DD-r2SCAN predicts that Cu interstitial migration in orthorhombic Si$_{2}$N$_{2}$O (Cmc2$_{1}$) (path: the lowest for long-range travel along one line, charge +1) (remark: not checked against measurements) has an E$_{m}$ of 0.27 eV, an activation volume for migration (positive when the barrier increases with pressure) of 6.6 Å^3, a ∂E$_{m}$/∂ε$_{biax}$ in the (001) plane, tensile strain positive of -107 meV/% and a slope of the hopping barrier versus tensile strain for uniaxial loading along [100] of -2 meV/%.
DFT-PBEsol gives interstitial C at the metastable form of the coincidence interface of Al-terminated θ-CuAl2(001) with Ta-terminated WC-type TaN(0001) (1.08 nm² of interface per solute atom, surface cell ratio 3:15, relative rotation 15°, residual TaN strain 0.1% / -3.7%) (remark: not checked against measurements; an idealized interface, with no sites tried inside the TaN; the clean interface may be only metastable) a segregation energy at the most stable site, relative to an interstitial site in bulk CuAl$_{2}$ (negative = favourable) of -0.38 eV.
RPBE//rev-vdW-DF2 predicts that the surface step Rh(CH$_{3}$)(PF$_{3}$)$_{2}$* + H* → Rh(PF$_{3}$)$_{2}$* + CH$_{4}$* on the Al/Rh-terminated (110) face of RhAl has an E$_{a}$ relative to separately adsorbed reactants of 0.39 eV.
PBEsol ΔSCF on r2SCAN+rVV10 geometries predicts that a surface Ge atom (bonded to H and 2 Ge, and to Sn of the adsorbate; 0.1 Å above the adsorbate-free surface's top heavy atom) beside reacted Sn(NMe2)4 (split into C6H18N3Sn (on Ge) and C2H6N (on Si)) on (2×1)-reconstructed Si$_{0.5}$Ge$_{0.5}$(100) with each dimer atom capped by a single H (coverage = 0.82/nm2) (remark: its lab check passed, but had no case like this; one random arrangement of the alloy; a 3p hole stands in for the 3d one; other products may be lower) has a Ge 3d5/2 BE (vs. E$_{vac}$ of the adsorbate-free surface, one-point calibration to experiment) of 33.85 eV and an E$_{B}$(Ge 3d5/2) − E$_{B}$(substrate Ge 3d5/2) of 0.16 eV.
DFT-r2SCAN predicts that an O atom (bonded to 3 Ga; 3.21 Å from the defect) at interstitial H (charge +1; as a hydroxyl; nearest metals Ga at 2.3 Å, Zn at 2.5 Å, In at 2.6 Å, Ga at 2.8 Å and Zn at 3.4 Å) in low-density amorphous InGaZnO$_{4}$ (5.24 g/cm³) (remark: such values missed their lab check; a learned potential made the glass; includes a lasting rearrangement of the glass) has a ¹⁷O quadrupole coupling C_Q (eQV_zz/h) of 4.81 MHz and an EFG asymmetry parameter η of 0.65.
CCSD(T)//ωB97X-D3(BJ) predicts that the gas-phase dissociative ionization e⁻ + BMe2(NH2) → BMe(NH2)⁺ + CH3 + 2 e⁻ (remark: not checked against measurements) has a 0 K thermochemical limit for the reaction of 10.54 eV.
harmonic transition-state theory on optB88-vdW//rev-vdW-DF2 predicts that the bond scission of adsorbed PF$_{2}$O that gives PF$_{2}$* and O* on rhodium (111) (remark: the same calculation in rev-vdW-DF2 missed its lab check on barriers) has a log10 of the forward rate coefficient in s⁻¹ at 200 °C of -2.8, a log10 of the forward rate coefficient in s⁻¹ at 300 °C of -0.1, a log10 of the forward rate coefficient in s⁻¹ at 400 °C of 1.8 and a log10 of the site-normalized backward rate constant in s⁻¹ at unit coverages, 300 °C of 2.5.
r2SCAN+rVV10//rev-vdW-DF2 gives SiH$_{2}$N(CH$_{3}$)$_{2}$_ad → SiHN(CH$_{3}$)$_{2}$_ad + H_ad on TiSi$_{2}$(021) (C49 phase, Si termination, axes b > c > a) (remark: the same calculation in rev-vdW-DF2 missed its lab check) an energy barrier for the surface reaction from the adsorbed initial state of 0.27 eV.
DFT-r2SCAN gives an O atom (bonded to 2 In and 2 Zn; 3.07 Å from the defect) at an O vacancy (charge +2; the missing O was bonded to 1 In and 3 Zn; nearest metals In at 2.1 Å, Zn at 2.3 Å, Zn at 2.5 Å, Zn at 2.8 Å and Ga at 3.4 Å) in amorphous phase of In-Ga-Zn-O with 1:1:2 cation stoichiometry (remark: not checked against measurements; a learned potential made the glass; without the cell's charged background, about 0.2 eV higher per unit of positive charge; with the core hole its sign may differ) an initial-state O 1s core-level shift (CLS) from the mean O binding energy in the defect-free film of -0.23 eV and an O 1s binding energy shift without final-state effects, relative to the same atom in the absence of the defect of -0.07 eV.
r2SCAN + Boltzmann transport with a constant mean free path predicts that hexagonal CaNi$_{2}$Si (P6$_{3}$/mmc) (geometry optimized at the r²SCAN level) (remark: not checked against measurements) has a transverse Lorentz-force magnetoresistance Δρ/ρ (mean over three axes, B × MFP = 100 T nm) of 2.0 %, a transverse Lorentz-force magnetoresistance Δρ/ρ (mean over three axes, B × MFP = 1000 T nm) of 25 %, an orbital contribution to the longitudinal magnetoresistance at Bλ = 100 T nm, averaged over x, y and z of 1.2 % and an orbital contribution to the longitudinal magnetoresistance at Bλ = 1000 T nm, averaged over x, y and z of 11 %.
HSE06 + transition-state theory with r2SCAN prefactors predicts that hydrogen interstitial (H_i) in a-In-Ga-Zn-O with In:Ga:Zn = 3:1:2 (168-atom model no. 7) (remark: a learned potential made the glass; the activation energy is too high, to judge by measurements) has a log D (base 10, D in cm²/s) for the +1 charge state at 100 °C of -19.2, a log D (base 10, D in cm²/s) for the +1 charge state at 200 °C of -15.2, a log D (base 10, D in cm²/s) for the +1 charge state at 300 °C of -12.7 and a log D (base 10, D in cm²/s) for the +1 charge state at 400 °C of -10.8.
DFT-PBEsol predicts that γ-MoNi$_{3}$ (in the setting with a < b) (remark: not checked against measurements) has an electron-phonon coupling constant λ of 0.298, a transport electron-phonon coupling constant λ$_{tr}$ along a of 0.322, a b-axis transport EPC constant of 0.290, a transport electron-phonon coupling constant λ$_{tr}$ along c of 0.317 and a logarithmic mean phonon energy, ω$_{log}$ of 22.1 meV.